{"formula": "LiZnSc4Ni2", "sg": "P4/mmm, tetragonal", "xc": "PET-OMat-S (machine-learned potential)", "formation energy referenced to the P4/mmm phases of LiSc2Ni and ZnSc2Ni [meV per atom]": -11.48}